a calculation of effective masses (r2SCAN on HSE06's structure, without spin-orbit coupling) gives NaBi$_4$Mg$_2$O$_4$F$_9$ (C2/c) (remark: or more) an effective hole mass m$_h$* along the direction of largest mass of 50 m0.
r2SCAN+rVV10 gives WTeSe (P63mc) an effective hole mass m$_h$* along the direction of largest mass of 1.27 m0, a separation ΔE between the top valence band and the next lower band at the hole band edge of 0.61 eV, a minimum splitting between the top two valence bands near the VBM of 0.21 eV and a magnitude of the exchange splitting of the valence band edge of 0.00 eV.